First-principles data

* trigonal TiSn4Se10 [P-3m1]: rVV10 stiffness matrix element C33 34.31 GPa, stiffness matrix element C44 8.49 GPa, Poisson's ratio from the Hill-averaged bulk and shear moduli 0.288
* trigonal LaYGa2Al2 [P-3m1]: PBEsol stiffness matrix element C33 70.62 GPa, stiffness matrix element C44 60.21 GPa, Poisson's ratio from the Hill-averaged bulk and shear moduli 0.213, longitudinal sound velocity vl (polycrystalline) 5.109 km/s, transverse wave speed cT in a polycrystalline solid 3.085 km/s, Debye temperature (elastic) 361.4 K
* tetragonal K5AuI4 [I4/mmm]: PBEsol stiffness matrix element C33 29.76 GPa, stiffness matrix element C44 3.24 GPa, Poisson's ratio from the Hill-averaged bulk and shear moduli 0.289, longitudinal sound velocity vl (polycrystalline) 2.375 km/s, transverse wave speed cT in a polycrystalline solid 1.293 km/s, Debye temperature (elastic) 123.7 K
* hexagonal Ti4AuAsN2 [P-6m2]: PBEsol stiffness matrix element C33 340.1 GPa, stiffness matrix element C44 91.95 GPa, Poisson's ratio from the Hill-averaged bulk and shear moduli 0.311, longitudinal sound velocity vl (polycrystalline) 6.172 km/s, transverse wave speed cT in a polycrystalline solid 3.232 km/s, Debye temperature (elastic) 460.4 K
* hexagonal ScAuIn [P-62m]: PBEsol stiffness matrix element C33 122.9 GPa, stiffness matrix element C44 68.09 GPa, Poisson's ratio from the Hill-averaged bulk and shear moduli 0.280, longitudinal sound velocity vl (polycrystalline) 4.248 km/s, transverse wave speed cT in a polycrystalline solid 2.350 km/s, Debye temperature (elastic) 287.6 K
* tetragonal BaPd3Ga4 [P4/mmm]: HSE06 stiffness matrix element C33 98.28 GPa, stiffness matrix element C44 20.94 GPa, Poisson's ratio from the Hill-averaged bulk and shear moduli 0.393
* Rh3In2S2 shandite: r2SCAN stiffness matrix element C33 170.0 GPa, stiffness matrix element C44 46.81 GPa, Poisson's ratio from the Hill-averaged bulk and shear moduli 0.286, longitudinal sound velocity vl (polycrystalline) 4.804 km/s, transverse wave speed cT in a polycrystalline solid 2.631 km/s, Debye temperature (elastic) 334.4 K
* Y2O3 [C2/m]: r2SCAN stiffness matrix element C33 183.3 GPa, stiffness matrix element C44 88.03 GPa, Poisson's ratio from the Hill-averaged bulk and shear moduli 0.347, longitudinal sound velocity vl (polycrystalline) 6.308 km/s, transverse wave speed cT in a polycrystalline solid 3.055 km/s, Debye temperature (elastic) 429.0 K [measured: Y2O3 (Ia-3): Poisson's ratio 0.299 (polycrystal, 293 K); Y2O3 (cubic, Ia-3): longitudinal speed of sound 6.66 km/s (polycrystal, 298 K, resonance), transverse speed of sound 3.609 km/s (polycrystal, 298 K, resonance), Debye temperature 487.1 K (polycrystal, 298 K, from elastic constants, resonance)]
* hexagonal Nb6CuP2 [P-62m]: PBEsol stiffness matrix element C33 298.1 GPa, stiffness matrix element C44 93.22 GPa, Poisson's ratio from the Hill-averaged bulk and shear moduli 0.379, longitudinal sound velocity vl (polycrystalline) 5.908 km/s, transverse wave speed cT in a polycrystalline solid 2.606 km/s, Debye temperature (elastic) 350.2 K
* PdCuAsO [P4/nmm]: PBEsol stiffness matrix element C33 101.4 GPa, stiffness matrix element C44 6.99 GPa, Poisson's ratio from the Hill-averaged bulk and shear moduli 0.423, longitudinal sound velocity vl (polycrystalline) 4.191 km/s, transverse wave speed cT in a polycrystalline solid 1.528 km/s, Debye temperature (elastic) 203.9 K
* trigonal V10Ge7 [P-31m]: PBEsol stiffness matrix element C33 341.9 GPa, stiffness matrix element C44 89.73 GPa, Poisson's ratio from the Hill-averaged bulk and shear moduli 0.263
* hexagonal CaC6 [P6_3/mmc]: HSEsol stiffness matrix element C33 126.4 GPa, stiffness matrix element C44 18.91 GPa, Poisson's ratio from the Hill-averaged bulk and shear moduli 0.237